When breithauptite (NiSb) (space group P63/mmc) is calculated with MACE-MPA-0 (machine-learned potential), the frequency of the lowest Γ-point optical mode (negative values denote imaginary frequencies) is 120.9 cm⁻¹.